Calculated properties

ωB97M-V/SMD//B3LYP-D4 predicts that the aqueous oxidation of the Si-Ge bond of Si(GeH3)(OH)2-GeH3 (a cluster model of SiGe) by HOCl (3 further explicit waters, etchant at 1 mol/L, multistep oxidation) (remark: this method missed its lab check; the change with temperature is unreliable; ωB97M-V's barriers for Ge and SiGe are far above those from measured etch rates) has a ΔG‡(80 °C, largest rise from reactants or any earlier minimum) of 97.4 kJ/mol and a log10 of the per-bond transition state theory rate in s⁻¹ at 80 °C in 1 M etchant of -1.5. RPBE-D3//r2SCAN+rVV10 gives SiMe3(OEt) adsorbed on amorphous SiO2 with 4.1 OH per nm² (associative (non-dissociative) adsorption at 0.69 nm⁻²) (remark: the same calculation in r2SCAN+rVV10 missed its lab check; one small patch, and a learned potential made the glass; the surface is metastable, as it has a lower form) an adsorption energy (negative if bound) of -1.02 eV. transition-state theory on rev-vdW-DF2//r2SCAN+rVV10 predicts that the reaction Hf(NMe2)4 → C8H23HfN4* + H* (by C-H scission; Hf(NMe2)4 = tetrakis(dimethylamido)hafnium) at a full inhibitor layer of methanethiol (bound by MeSH → CH3S* + ½ H2; 8.1 per nm²), less one molecule per cell, on W(110) (clean surface) (A = 1.48 nm², P = 10 Pa) (remark: not checked against measurements; a product has no bond to the surface, and might desorb; an unconfirmed saddle; the reference layer relaxed to a lower form; with estimated vibrations) has a log10(net TOF / s⁻¹) at 150 °C, without competing reactions of -29.8, a log10(net TOF / s⁻¹) at 250 °C, without competing reactions of -25.5 and a log10(net TOF / s⁻¹) at 350 °C, without competing reactions of -22.4. a mean-field microkinetic model on rev-vdW-DF2 (worse than guessing on published processes) gives the thermal ALD process for MoSi2 with MoCl4 as the first precursor and SiH2I2 as the second reactant on Si-terminated tetragonal MoSi2(112) (doses: 10 Pa for 2 s then 100 Pa for 10 s, with 5 s purges) (remark: this model missed its lab check; some by-products' volatility is assumed; no growth of MoSi2; that may be false, as this functional puts deposition too far uphill) a net Mo GPC at 100 °C of 0.00 atoms/nm², a net Si GPC at 100 °C of 0.00 atoms/nm², a net Mo GPC at 300 °C of 0.00 atoms/nm² and a net Si GPC at 300 °C of 0.00 atoms/nm².